Task: estimate the DFT-r2SCAN result for an O atom (bonded to 1 In, 1 Ga and 2 Zn; to 1 In and 3 Zn without the defect; 3.68 Å from the defect) at an O vacancy holding two H (charge +2; as one H on metal and a hydroxyl; the missing O was bonded to 1 In and 2 Ga; nearest metals Ga at 1.9 Å, Ga at 2.1 Å, In at 2.3 Å, Zn at 2.9 Å and Zn at 3.1 Å) in amorphous InGaZnO₄ (a-InGaZnO₄) (remark: such values missed their lab check; a learned potential made the glass; includes a lasting rearrangement of the glass).
Answer: electric quadrupole coupling constant C_Q of the O-17 nucleus 1.53 MHz and asymmetry parameter η of the electric field gradient tensor 0.79

Q: What does HISS give for interstitial F in amorphous In-Ga-Zn oxide (In:Ga:Zn = 2:1:2) (at a site where it rests at charge -1 as a fluoride ion, with F bonded to Ga at 2.09 Å, Zn at 2.10 Å, In at 2.35 Å, Fermi level at the conduction band minimum, against ½F2) (remark: a learned potential made the glass; not checked against measurements; one site in one model)?
A: The formation energy in charge state -1 is -3.24 eV.

Task: estimate the scalar-relativistic r2SCAN result for a pair of neutral Rh and Au atoms in vacuum (lowest state found, V(r)/(Z_1Z_2e²/4πε_0r)) (remark: not checked against measurements).
Answer: screening function φ(0.9 Å) 0.00767, screening function φ(1 Å) 0.00524, screening function φ(1.1 Å) 0.00363, screening function φ(1.2 Å) 0.00253, screening function φ(1.3 Å) 0.00175 and screening function φ(1.4 Å) 0.00120

Task: estimate the ωB97X-D3(BJ) result for the gas-phase protolysis Al(CH3)2Cl + HN(CH3)2 → Al(N(CH3)2)(CH3)2 + HCl.
Answer: newly formed Al–N bond distance in product 1 1.78 Å, MBO of the newly formed Al–N bond in product 1 1.14, q_Al (Hirshfeld, product 1) 0.57 e, interatomic distance R(H-Cl) of the newly created bond in the second product 1.28 Å and Mayer bond order of the second product's new hydrogen–chlorine bond 0.99